Simulation summary

Pb2PaBr8 (lead protactinium bromide) [#12] was studied in r2SCAN+rVV10 shifted to the HSE06 gap, where its refractive index at long wavelengths equals 1.97, its electronic permittivity equals 3.87, its refractive index at 589 nm equals 2.02, its birefringence at long wavelengths equals 0.114, its birefringence at 589 nm equals 0.124 and its Abbe number equals 26.
Experimentally, BaCu3V2O8(OH)2 (vesignieite, C2/c) has a refractive index of 2.053 (at 589 nm, least principal value). vesignieite BaCu3V2O8(OH)2 [#12] was studied in r2SCAN shifted to the HSE06 gap, where its refractive index at long wavelengths equals 1.99, its electronic permittivity equals 3.96, its refractive index at 589 nm equals 2.04, its birefringence at long wavelengths equals 0.068, its birefringence at 589 nm equals 0.072 and its Abbe number equals 26.
Within r2SCAN shifted to the HSE06 gap, ScIn(PO4)2 [I-4m2] is found to have a refractive index at long wavelengths of 1.79, an electronic permittivity of 3.21, a refractive index at 589 nm of 1.81, a birefringence at long wavelengths of 0.077, a birefringence at 589 nm of 0.080 and a Abbe number of 57.
ordered PuBr0.5Cl2.5 [#6] was studied in r2SCAN+rVV10 shifted to the HSE06 gap, where its refractive index at long wavelengths equals 1.92, its electronic permittivity equals 3.69, its refractive index at 589 nm equals 1.96, its birefringence at long wavelengths equals 0.041, its birefringence at 589 nm equals 0.043 and its Abbe number equals 34.